DFT results

rhombohedral perovskite LaAlO3, Nb on the La site (Nb_La) by HSE06 => closest niobium–oxygen distance, charge state -1 2.14 angstrom, displacement of Nb from the lattice site in charge state -1 0.85 angstrom, closest niobium–oxygen distance, charge state -2 2.15 angstrom, displacement of Nb from the lattice site in charge state -2 0.78 angstrom
MgZnO2 (Pmc21), Nb on Mg's site, an ordered alloy by r2SCAN => closest niobium–oxygen distance, charge state +2 1.92 angstrom, displacement of Nb from the lattice site in charge state +2 0.19 angstrom, closest niobium–oxygen distance, charge state +1 1.93 angstrom, displacement of Nb from the lattice site in charge state +1 0.27 angstrom